First-principles data

According to DFT (r2SCAN), an O atom (bonded to 1 In and 2 Ga; 3.61 Å from the defect) at an O vacancy holding one H (charge -1; as H on metal; the missing O was bonded to 3 Ga; nearest metals Ga at 1.9 Å, Ga at 2.4 Å, Ga at 2.5 Å, Ga at 2.7 Å and Zn at 3.4 Å) in InGaZnO4 (amorphous, quench rate = 3 K/ps) (remark: not checked against measurements; a learned potential made the glass; it may ionize in a larger cell; metals trap two of the electrons, and in HSE06 such forms are almost never as stable as charge +1; without the cell's charged background, about 0.2 eV higher per unit of positive charge; with the core hole its sign may differ) has an initial-state O 1s binding-energy shift (relative to its element's mean in the defect-free film) of 0.01 eV and an initial-state O 1s binding-energy shift (relative to the same atom without the defect) of 0.07 eV.